formula  space group  method  result
BeSrBa₂O₄  C2/c, #15  HSE06 hybrid DFT  theoretical least direct gap 4.40 eV
ordered AgAlTe₀.₅S₁.₅  C2, #5  r2SCANh  theoretical least direct gap 2.73 eV; theoretical band gap with spin-orbit coupling 2.63 eV; density 4.40 g/cm³; energy above competing phases 41 meV/atom
InTlCl₂  P2₁3, #198  HSE06 hybrid DFT  theoretical least direct gap 2.84 eV
ordered GeSe₁.₅S₀.₅  C2, #5  HSE06 hybrid DFT  theoretical least direct gap 2.92 eV
CdRb₂O₂  P2₁/c, #14  HSE06 hybrid DFT  theoretical least direct gap 2.49 eV
CdI  P-3m1  HSE06 hybrid DFT  theoretical least direct gap 2.55 eV
BeLa₇Ca₁₆Sb₈O₄₈  P1, #1  r2SCANh  theoretical least direct gap 1.68 eV; density 5.07 g/cm³; energy above competing phases 82 meV/atom
Au₂TeCl₆  C2/m, #12  HSE06 hybrid DFT  theoretical least direct gap 2.76 eV